Task: estimate the BEEF-vdW on rev-vdW-DF2 geometries result for an ordered monolayer of the phosphonic acid C8H19O3P (R-PO(OH)2 → RPO3* + H2, R = octyl) on bare Ru(0001) (remark: this kind of calculation missed its lab check).
Answer: optimal packing density among 3.17, 3.97 and 4.54 (lowest energy per molecule) 3.97 molecules/nm²

Task: estimate the r2SCAN molecular dynamics result for one impact of a neutral 25 eV He atom on bare W(100) (incident along the normal, on a line that passes 1.19 Å from W at the top and 1.11 Å from W 1.5 Å below the top, slab at 0 K, depths below the host's highest atom, negative above it) (remark: one trajectory, not a mean).
Answer: instantaneous penetration depth of the projectile at 12.4 fs 0.50 Å, instantaneous penetration depth of the projectile at 13.8 fs 0.69 Å, instantaneous penetration depth of the projectile at 20.1 fs -0.06 Å, instantaneous penetration depth of the projectile at 26.4 fs -1.23 Å, instantaneous penetration depth of the projectile at 30.4 fs -2.08 Å and instantaneous penetration depth of the projectile at 36.2 fs -3.40 Å

Q: What does rev-vdW-DF2//r2SCAN+rVV10 give for SiH(NMe2)3 adsorbed on amorphous Al2O3 with 7.2 OH per nm² (coverage 0.90 per nm², intact) (remark: not checked against measurements; one small patch, and a learned potential made the glass; the surface is metastable, as it has a lower form)?
A: The binding energy to the surface (negative if bound) is -1.26 eV.

Q: What does r2SCAN ΔSCF on r2SCAN+rVV10 geometries give for a surface Co atom (bonded to H and 9 Co; level with the adsorbate-free surface's top heavy atom; one of 3 alike) beside reacted HBr (split into Br (on Co) and H (on Co)) on bare Co(0001) (coverage 1.19 per nm²) (remark: other products may be lower; about the mean of a spin-split line)?
A: The Co 2p3/2 chemical shift referenced to the substrate's own Co 2p3/2 line is -0.10 eV, the ΔBE_initial(Co 2p3/2) vs. substrate peak is -0.12 eV and the final-state (screening) contribution to the Co 2p3/2 binding energy shift from the substrate line is 0.02 eV.